tetragonal GaInNa<sub>2</sub>Se<sub>4</sub> (I-42m)
functional: DFT-LDA
remark: doubtful
one-third of the trace of the high-frequency dielectric tensor: 5.750
orientationally averaged refractive index in the long-wavelength limit: 2.398

rhombohedral Bi<sub>4</sub>CdGa<sub>4</sub>Te (R3m), (11-20)-plane biaxial strain: -1.5%
functional: GGA-PBEsol
volume: 31.6 Å³ per atom

Ta3Mo (Immm)
functional: HSE
calculated VBM–CBM gap: 0.00 eV

trigonal CdHgSe<sub>6</sub>Zn<sub>4</sub> (P3m1)
functional: DFT-LDA
volume: 24.2 Å³ per atom